{"compound": "low-density non-crystalline InGaZnO4 (mass density 5.53 g/cm³)", "system": "O vacancy (charge +1; the missing O was bonded to 2 In, 1 Ga and 1 Zn; nearest metals Zn at 1.7 Å, Ga at 1.9 Å, In at 2.3 Å, In at 2.7 Å and Zn at 3.8 Å)", "method": "HSE06 on r2SCAN geometries", "remark": "not checked against measurements; a learned potential made the glass; this form is never the stable one in HSE06", "second-moment width √M2 of the full In, Ga and H ESR hyperfine envelope [mT]": 11.0, "standard deviation of the full EPR spectrum due to In, Ga and H hyperfine splittings excluding the largest-contributing nucleus [mT]": 8.1, "spin participation ratio (as a fraction of a cell of about 170 atoms)": 0.043}